Simulation summary

- PtNi3Ge2 (space group P4mm): HISS K_0 206 GPa
- Ca2MgAsSb (space group Cmc21), (100)-oriented surface, 6.6 Å thick layer: HSE average nearest-neighbor distance 2.780 Å, film thickness (nucleus to nucleus) 4.786 Å, shortest interatomic contact 2.556 Å
- PdNi4Cu4 (space group I4/mmm), (001) surface, 3.5 Å film: r²SCAN+rVV10 E_vac − E_F 4.87 eV
- RbLaTl2I6 (space group R3), Cd substituting for Tl (site 1 of 2), 1 in 6: r²SCAN unit-cell edge length a 8.654 Å, length of lattice vector c 23.14 Å, mean distance between the dopant and its 6 nearest neighbours 3.316 Å, change in cell volume per atom -1.794 %
- HfTi2Cu3Ga3 (space group Amm2): HSE D(E) averaged from about 0.4 eV below to about 0.4 eV above E_F 0.303 states/eV per atom, mixing enthalpy with respect to P-62m HfCuGa and P-62m TiCuGa 5.062 meV per atom
- MgYCuP2 (space group P3m1): rMS-RPBEl (remark: doubtful: it includes the strain energy of another functional's geometry) ΔE_f -0.93 eV atom⁻¹
- Cs2NaMnH6 (space group P-3m1), (11-20) surface, 9.3 Å film: r²SCAN+rVV10 surface energy σ 0.33 J/m^2
- In3BiTe4 (space group I4/mmm), neutral vacancy on the Bi sublattice, 32-atom supercell, referenced to the pure elements: HSE (remark: doubtful: it includes the strain energy of another functional's geometry) formation energy E_f -0.06 eV
- VPd2Au2 (space group I4/mmm), (110)-oriented surface, 7.8 Å thick layer: GGA-PBEsol surface energy σ 1.71 J/m^2
- Y8Ge3PS4 (space group R-3m): DFT-LDA D(E) averaged from about 0.4 eV below to about 0.4 eV above E_F 0.231 states/eV per atom
- PtPd4InGe (space group P4/mmm): PET-OMat-S (machine-learned potential) atomic volume 16.6 Å^3/atom
- ordered CoSe1.75S0.25 (space group R3): r²SCAN atomic volume 15.9 Å^3/atom
- Pd3NiCu2 (space group P4/mmm): GGA-PBEsol unit-cell edge length a 2.924 Å, length of lattice vector c 9.042 Å, density 10.85 g/cc, average nearest-neighbor distance 2.553 Å, shortest interatomic contact 2.544 Å
- Fe4Ga3Ge (space group P4/mmm): GGA-PBEsol D(E) averaged from about 0.4 eV below to about 0.4 eV above E_F 1.025 states/eV per atom, spin polarization near the Fermi level -38.09 %, maximum local spin moment 0.723 Bohr magnetons
- BaZrPd2Sb2 (space group P-3m1), (11-20)-oriented surface, 4.6 Å thick layer: WC (remark: doubtful: it includes the strain energy of another functional's geometry) surface energy σ 1.03 J/m^2
- LaYGeSe (space group R3m), (11-20)-oriented surface, 6.3 Å thick layer: HSE12s (remark: doubtful: it includes the strain energy of another functional's geometry) surface energy σ 1.26 J/m^2
- MnPd2Ga (space group I4/mmm), (100)-oriented surface, 7.9 Å thick layer: vdW-DF2 magnetic moment per atom 1.06 μ_B/atom
- K2TlCl3 (space group Immm), neutral vacancy on the Cl sublattice (site 2 of 2), 30-atom simulation cell: HSE calculated largest energy gap near the Fermi level 3.110 eV, calculated ε(lowest unoccupied) − ε(highest occupied) 0.946 eV, net spin magnetisation per cell 1 Bohr magnetons, maximum local spin moment 0.146 Bohr magnetons
- NaMg2AlSe2S2 (space group Fmm2): MACE-MPA-0 (machine-learned potential) ΔE_f -1.21 eV atom⁻¹
- TiIr2RhAl4 (space group R-3m): HSE (remark: not the ground state; doubtful: the run may have ended in a false, metastable or unconverged electronic or spin state) D(E) averaged from about 0.4 eV below to about 0.4 eV above E_F 0.278 states/eV per atom, spin polarization near the Fermi level 54.23 %, maximum local spin moment 1.202 Bohr magnetons
- Fe2CoGaC (space group P2/m), N substituting for C, 1 in 6: HSE (remark: doubtful: the cell isn't fully relaxed) substitutional energy -0.49 eV
- YSc3In2N6 (space group P-3m1), neutral vacancy on the In sublattice, 36-atom simulation cell: HSE (remark: doubtful: the moment doesn't fit the electron count, so bands are partly filled on this k-mesh) calculated largest energy gap near the Fermi level 1.897 eV, calculated ε(lowest unoccupied) − ε(highest occupied) 0.000 eV, net spin magnetisation per cell 2.5 Bohr magnetons, maximum local spin moment 0.383 Bohr magnetons
- Cs2Ni3S4 (space group Fmmm), (110)-oriented surface, 7.6 Å thick layer: r²SCAN average nearest-neighbor distance 2.455 Å, film thickness (nucleus to nucleus) 6.458 Å, shortest interatomic contact 2.076 Å
- Rh3Ni (space group Fmmm): HSEsol calculated E_gap 0.00 eV
- CdHfF6 (space group Fm-3m): GGA-PBEsol atomic volume 18.7 Å^3/atom
- Sc5SiTe5 (space group C2/m): r²SCAN D(E) averaged from about 0.4 eV below to about 0.4 eV above E_F 0.301 states/eV per atom
- Li2Cu2TiS4 (space group I-42m), neutral vacancy on the Cu sublattice, 36-atom supercell, referenced to the pure elements: r²SCAN+rVV10 formation energy E_f 1.35 eV
- Ca2Pd4Ga3Sn (space group P-4m2), neutral vacancy on the Ga sublattice (4-fold site), 30-atom simulation cell: GAM D(E) averaged from about 0.4 eV below to about 0.4 eV above E_F 0.500 states/eV per atom
- ordered Ta0.5Nb0.5Te4 (space group P422): GGA-PBEsol (remark: doubtful: the cell and its end members may not have kept one structure) mixing enthalpy with respect to P4/mcc TaTe4 and P4/mcc NbTe4 -0.860 meV per atom
- CrRuIrGa (space group F-43m), (110)-oriented surface, 4.2 Å thick layer: PET-OMat-S (machine-learned potential) (remark: not the ground state) surface energy σ 2.05 J/m^2
- NiTeO4 (space group P21/c), F substituting for O (next to 2 Ni and 1 Te), 1 in 24: PBEsol+DMFT largest persistent d-electron local moment in the paramagnet 1.864 Bohr magnetons, maximum instantaneous local moment of a d shell 1.905 Bohr magnetons
- In2Al2PSb3 (space group Cm), (010)-oriented surface, 6.6 Å thick layer: GGA-PBEsol ionization energy 4.95 eV